Simulation summary

Ge6 S23 Si6 Te1 (P1, no. 1) was studied in r2SCANh, where its net magnetic moment μ equals 0.00 Bohr magnetons per atom.
Within r2SCAN, the (401) surface of CaGd3Tb4N8 (Cmmm) is found to have a workfunction of 3.62 eV.
Within r2SCAN+U, Cd1 O8 Pb1 V2 (C2/m, no. 12) is found to have a compression modulus of 68 GPa.
Within r2SCAN, O5 Sr1 Ti2 (Cmcm, no. 63) is found to have a calculated density of 3.94 g/cm³, a decomposition energy ΔEd (compound minus competing phases) of 145 meV atom⁻¹ and a cohesive energy per atom of 6.42 eV per atom.